First-principles data

ordered AlSb0.125As0.875 in F-43m, cubic, titanium substitutional on aluminum (Ti_Al), ordered alloy, 16e site, 4 As neighbours at a mean 2.48 Å; r2SCAN; Bader charge of the Ti atom (defect charge +1): 1.58 e; Bader charge of the Ti atom (defect charge 0): 1.48 e; Bader charge of the Ti atom (defect charge -1): 1.29 e
Ge4Se3S in P-1, interstitial Ti, an ordered alloy; r2SCAN+rVV10; Bader charge of the Ti atom (defect charge +4): 1.67 e; Bader charge of the Ti atom (defect charge +3): 1.55 e; Bader charge of the Ti atom (defect charge +2): 1.44 e; Bader charge of the Ti atom (defect charge 0): 1.44 e; Bader charge of the Ti atom (defect charge -1): 1.50 e; Bader charge of the Ti atom (defect charge -2): 1.34 e
InAl3P4 in P-43m, interstitial Ti, an ordered alloy; r2SCAN; Bader charge of the Ti atom (defect charge +4): 1.55 e; Bader charge of the Ti atom (defect charge +3): 1.43 e; Bader charge of the Ti atom (defect charge +2): 1.22 e; Bader charge of the Ti atom (defect charge +1): 1.00 e